{"compound": "hcp Cu (0001) surface", "system": "10.3-Å-thick slab", "method": "revPBE", "density of states within about 0.2 eV of the Fermi energy [states/eV per atom]": 0.361}
{"compound": "TaGe2", "system": "(0001) slab, roughly 9 Å in thickness, outermost Ge sites occupied by Al", "method": "WC", "density of states within about 0.2 eV of the Fermi energy [states/eV per atom]": 0.624}
{"compound": "rhombohedral PtCoOSe (11-20) surface", "space_group": "R3m, No. 160", "system": "7.9-Å-thick slab", "method": "PBE+U", "density of states within about 0.2 eV of the Fermi energy [states/eV per atom]": 0.206}
{"compound": "tetragonal RuPd2NiGe2 (001) surface", "space_group": "P-4m2, No. 115", "system": "12.8-Å-thick slab", "method": "DFT (LDA)", "density of states within about 0.2 eV of the Fermi energy [states/eV per atom]": 0.889}
{"compound": "Ti3CN2", "space_group": "C2/m", "system": "(100) surface, 4.5 Å film", "method": "DFT-r2SCAN", "density of states within about 0.2 eV of the Fermi energy [states/eV per atom]": 0.399}
{"compound": "NiSi2", "system": "(111) film, about 9 Å thick, with Cu for the outermost Si", "method": "DFT-PBEsol", "density of states within about 0.2 eV of the Fermi energy [states/eV per atom]": 0.420}
{"compound": "orthorhombic Au4Ag (001) surface", "space_group": "Immm, No. 71", "system": "7.4-Å-thick slab", "method": "DFT-PBEsol", "density of states within about 0.2 eV of the Fermi energy [states/eV per atom]": 0.295}
{"compound": "orthorhombic Ti3MoN2", "space_group": "Imm2, No. 44", "method": "DFT-PBE", "density of states within about 0.2 eV of the Fermi energy [states/eV per atom]": 0.655}
{"compound": "tetragonal RuNiAl2", "space_group": "P4/mmm, No. 123", "method": "DFT-PBE", "density of states within about 0.2 eV of the Fermi energy [states/eV per atom]": 0.345, "mean magnitude of the group velocity on the Fermi surface [10⁵ m/s]": 5.362}
{"compound": "NaCl-type ScP", "method": "DFT-r2SCAN", "density of states within about 0.2 eV of the Fermi energy [states/eV per atom]": 0.103}
{"compound": "LiAg2Cd", "space_group": "Fm-3m", "method": "DFT-PBEsol", "density of states within about 0.2 eV of the Fermi energy [states/eV per atom]": 0.298, "mean magnitude of the group velocity on the Fermi surface [10⁵ m/s]": 11.90}
{"compound": "MgSnN2", "space_group": "P-6m2", "method": "WC", "remark": "doubtful", "density of states within about 0.2 eV of the Fermi energy [states/eV per atom]": 0.057}
{"compound": "α-Al (001) surface", "system": "8.0-Å-thick slab", "method": "MS2", "remark": "doubtful", "density of states within about 0.2 eV of the Fermi energy [states/eV per atom]": 0.461}
{"compound": "Ni2GeSi", "space_group": "P21", "method": "DFT-PBE", "density of states within about 0.2 eV of the Fermi energy [states/eV per atom]": 0.358}
{"compound": "orthorhombic ordered TiGa0.5Al0.5 (110) surface", "space_group": "Pmmm, No. 47", "system": "4.6-Å-thick slab", "method": "DFT-r2SCAN", "density of states within about 0.2 eV of the Fermi energy [states/eV per atom]": 1.398}
{"compound": "tetragonal NbSiAs (100) surface", "space_group": "P4/nmm, No. 129", "system": "3.5-Å-thick slab", "method": "DFT-PBEsol", "density of states within about 0.2 eV of the Fermi energy [states/eV per atom]": 0.768}
{"compound": "Ni3Fe", "system": "(111) slab, roughly 8 Å in thickness, outermost Ni sites occupied by Pt", "method": "revPBE", "density of states within about 0.2 eV of the Fermi energy [states/eV per atom]": 0.716, "spin polarization ratio near the Fermi energy [%]": -57.96, "maximum site-projected spin moment [μ_B]": 2.995}
{"compound": "orthorhombic PtSi", "space_group": "Pnma, No. 62", "method": "DFT-PBE", "density of states within about 0.2 eV of the Fermi energy [states/eV per atom]": 0.234}
{"compound": "YHfCoNi", "space_group": "Pmc21", "method": "DFT-PBE", "density of states within about 0.2 eV of the Fermi energy [states/eV per atom]": 0.784}
{"compound": "orthorhombic Ta2GeTe (010) surface", "space_group": "Imm2, No. 44", "system": "7.2-Å-thick slab", "method": "DFT (LDA)", "density of states within about 0.2 eV of the Fermi energy [states/eV per atom]": 0.551}
{"compound": "cubic CuTe", "space_group": "Fm-3m, No. 225", "method": "PBE+D3(BJ)", "density of states within about 0.2 eV of the Fermi energy [states/eV per atom]": 0.504, "mean magnitude of the group velocity on the Fermi surface [10⁵ m/s]": 9.572}
{"compound": "TaCr2", "space_group": "P63/mmc", "system": "(10-10) surface, 12.6 Å film", "method": "DFT-r2SCAN", "remark": "doubtful", "density of states within about 0.2 eV of the Fermi energy [states/eV per atom]": 1.042}
{"compound": "ZrB2", "system": "(11-20) slab, roughly 8 Å in thickness, outermost Zr sites occupied by Ti", "method": "DFT-PBEsol", "density of states within about 0.2 eV of the Fermi energy [states/eV per atom]": 0.463}
{"compound": "tetragonal BaAg2As2", "space_group": "I4/mmm, No. 139", "method": "DFT-PBE", "density of states within about 0.2 eV of the Fermi energy [states/eV per atom]": 0.380}